Crystal	Case	Theory	Remark	GSFE (enthalpy) w.r.t. AbA BcB stacking [meV per unit cell]	Distance from the top atomic plane of the lower layer to the bottom atomic plane of the upper layer [Å]
AbA AbA WSSe bilayer, upper layer Se-W-S and lower layer S-W-Se (bottom to top)	compressed along the stacking direction at 2 GPa, stacking written bottom first, anions in caps	rev-vdW-DF2	not checked against measurements; sensitive to the choice of valence shells	127.75	3.570